{"compound": "orthorhombic ordered Zn0.5Hg0.5Se0.5Te0.5", "space_group": "No. 25", "method": "SevenNet-0 (machine-learned potential)", "average volume per atom [Å^3/atom]": 30.1}
{"compound": "monoclinic Ge7S2Se5", "space_group": "No. 12", "method": "PET-MAD-S 1.6 (machine-learned potential)", "remark": "without LO-TO splitting", "highest-frequency Γ mode without LO–TO splitting [1/cm]": 206}
{"compound": "ordered Hf0.5Ti0.5Se2", "system": "2D form, +2% uniaxial strain along a shortest lattice vector", "method": "r2SCAN", "ionization potential [eV]": 5.57}
{"compound": "orthorhombic ordered W0.25Mo0.75Se2", "space_group": "No. 44", "method": "PBE+D3(BJ)", "orientationally averaged effective hole mass (harmonic average) [m₀]": 0.927}